Simulation summary

With DFT-PBEsol, we obtain for Al3As2Sb [P3m1] a G_Hill of 34.79 GPa, a polycrystalline Young's modulus (Hill) of 88.39 GPa, a second-order elastic constant C11 of 116.3 GPa, a second-order elastic constant C12 of 40.11 GPa and a second-order elastic constant C13 of 34.51 GPa.
Calculations on ZnSnSSe [R3m] with MACE-MPA-0 (machine-learned potential) yield a ΔE_f of -0.47 eV atom⁻¹.